Q: What does DFT-r2SCAN give for ordered Ba₀.₅Sr₀.₅AgTeF (space group P4mm)?
A: The mean phonon frequency ⟨ω⟩ for Ag atoms is 65 1/cm, the mean phonon frequency ⟨ω⟩ for Ba atoms is 96 1/cm, the mean phonon frequency ⟨ω⟩ for Sr atoms is 109 1/cm, the mean phonon frequency ⟨ω⟩ for Te atoms is 98 1/cm and the mean phonon frequency ⟨ω⟩ for F atoms is 217 1/cm.

Q: What does r2SCAN with spin–orbit coupling give for CB electrons in GeKNO (space group Pca2₁)?
A: The Seebeck coefficient at 300 K and a carrier concentration of 1e+18 cm⁻³ is -366 μV K⁻¹, the Seebeck coefficient at 300 K and a carrier concentration of 1e+19 cm⁻³ is -179 μV K⁻¹ and the Seebeck coefficient at 300 K and a carrier concentration of 1e+20 cm⁻³ is -53 μV K⁻¹.